First-principles data

r2SCAN gives Sc on Si's site next to Si on C's site in 4H-SiC in P63mc (4H polytype, charge +3, Cs symmetry, atom: the defect's Si, with 4 C, 1 Sc and 3 Si as neighbours) a single-atom (Einstein) wavenumber (stiffest axis, with all other atoms held) of 569 cm-1, a single-atom (Einstein) wavenumber (middle axis, with all other atoms held) of 532 cm-1 and a single-atom (Einstein) wavenumber (softest axis, with all other atoms held) of 479 cm-1.